Calculated properties

orthorhombic W2TaMo (Ama2) was studied in MS2 (remark: doubtful: it includes the strain energy of another functional's geometry), where its energy of mixing from WMo and WTa in the Ama2 structure equals 8.322 meV/atom.